Computed values

Crystal & System & Functional & Remark & Result \\
\hline
amorphous In-Ga mixed oxide with a molar In-to-Ga ratio of 3:1 & In atom (bonded to 6 O; to 5 O without the defect; 2.84 Å from the defect) at interstitial H (charge +1; as a hydroxyl; nearest metals In at 2.7 Å, In at 2.8 Å, In at 2.8 Å, Ga at 3.0 Å and In at 3.2 Å) & LAK on r2SCAN geometries & such values missed their lab check, which had only other elements; a learned potential made the glass; includes a lasting rearrangement of the glass & ¹¹⁵In quadrupolar coupling constant C_Q 192 MHz \\
amorphous In-Ga mixed oxide with a molar In-to-Ga ratio of 1:5 & In atom (bonded to 6 O; 3.96 Å from the defect) at an O vacancy (charge +2; the missing O was bonded to 2 In and 2 Ga; nearest metals Ga at 2.0 Å, In at 2.4 Å, In at 3.0 Å, Ga at 3.1 Å and In at 3.3 Å) & LAK on r2SCAN geometries & such values missed their lab check, which had only other elements; a learned potential made the glass; includes a lasting rearrangement of the glass & ¹¹⁵In quadrupolar coupling constant C_Q 168 MHz \\
amorphous In-Zn mixed oxide with a molar In-to-Zn ratio of 1:1 & In atom (bonded to 6 O; to 5 O without the defect; 2.80 Å from the defect) at interstitial H (charge -1; as a hydroxyl; nearest metals Zn at 2.7 Å, In at 2.7 Å, In at 2.8 Å, Zn at 2.8 Å and In at 3.0 Å) & r2SCAN & such values missed their lab check, which had only other elements; a learned potential made the glass; it may ionize in a larger cell; metals trap two of the electrons, and in HSE06 such forms are almost never as stable as charge +1; includes a lasting rearrangement of the glass & ¹¹⁵In quadrupolar coupling constant C_Q 230 MHz; asymmetry parameter η of the electric field gradient tensor 0.30 \\
low-density amorphous structure of InGaZnO$_{4}$ at 5.53 grams per cubic centimetre & In atom (bonded to 5 O; to 6 O without the defect; 2.29 Å from the defect) at an O vacancy (charge 0; the missing O was bonded to 3 In; nearest metals In at 1.8 Å, In at 2.3 Å, In at 2.3 Å, Ga at 3.6 Å and Zn at 3.6 Å) & r2SCAN & such values missed their lab check, which had only other elements; a learned potential made the glass & ¹¹⁵In quadrupolar coupling constant C_Q 169 MHz; asymmetry parameter η of the electric field gradient tensor 0.52 \\